DFT results

HSE06 on r2SCAN geometries gives an O atom (bonded to 1 In, 1 Ga and 1 Zn; 3.72 Å from the defect) at interstitial H (charge -1; as a hydroxyl; nearest metals Ga at 2.4 Å, In at 2.6 Å, Ga at 2.7 Å, Zn at 2.8 Å and In at 3.3 Å) in a-InGaZnO₄ (remark: such values missed their lab check; a learned potential made the glass; it may ionize in a larger cell; metals trap two of the electrons, and in HSE06 such forms are almost never as stable as charge +1) a ¹⁷O quadrupolar coupling constant C_Q of 5.34 MHz.